A Sb$_{Si}$ center in orthorhombic Pt$_{3}$Si (space group Pnma) (on 1 of 8 sublattice sites) was studied in optB88-vdW, where its D(E) averaged from about 0.4 eV below to about 0.4 eV above E$_{F}$ equals 0.345 states/eV per atom.
A neutral Ga-on-Rh antisite in Sc3Rh2PdGa3 (space group P31m) (27-atom cell) was studied in rev-vdW-DF2, where its D(E) averaged from about 0.4 eV below to about 0.4 eV above E$_{F}$ equals 0.616 states/eV per atom.